At the r2SCAN+rVV10 level, the band of the symmetric C-H stretch of CH3 bonded to O (3 modes per cell) at the reacting site after the step O-H* + Si(nPr)(OMe)3 → O-Si(OMe)3* + C3H8 on amorphous SiO2 with 4.1 OH/nm² (A_cell = 1.5 nm²) (remark: such values missed their lab check in r2SCAN+rVV10; one small patch, and a learned potential made the glass; the product may have lower forms) shows an intensity-weighted band center in the harmonic approximation of 3007 cm^-1, an anharmonicity-corrected wavenumber (Morse model) of 2878 cm^-1 and a harmonic band position after H → D exchange of 2154 cm^-1.
At the rev-vdW-DF2 level, the band of the symmetric C-H stretch of CH3 bonded to Si (3 modes per cell) at the reacting site after the step O-H* + SiMe3(NMe2) → O-SiMe3* + HNMe2 on OH/Si(111) at 1 ML coverage (one OH atop each surface Si) (A_cell = 1.2 nm²) (remark: an idealized termination; the product may have lower forms) shows an intensity-weighted band center in the harmonic approximation of 2927 cm^-1.